At the DFT-r2SCAN level, Ho<sub>5</sub>SiS<sub>5</sub> (Cm, monoclinic) shows a K<sub>0</sub> of 73 GPa.
According to DFT-r2SCAN, Zn<sub>2</sub>GeS<sub>4</sub> (I-4, tetragonal) has a cell volume per atom of 20.7 Å3/atom.
At the Boltzmann equation in r2SCAN level, PtVO<sub>4</sub> (I4<sub>1</sub>md, tetragonal) (remark: without scattering by spins) shows a ratio of largest to smallest principal lattice thermal conductivity at room temperature from the phonon Boltzmann equation at the r²SCAN level of 1.57, a smallest eigenvalue of the κ<sub>L</sub> tensor at room temperature (r2SCAN-BTE) of 19.24 W m-1 K-1 and a lattice thermal conductivity (κ<sub>xx</sub> + κ<sub>yy</sub> + κ<sub>zz</sub>)/3 at room temperature in r2SCAN of 22.87 W m-1 K-1.
According to DFT-r2SCAN, orthorhombic LiPbInO4 (110) (Imma) (remark: may be polar) has a specific surface energy of 1.04 J/m^2.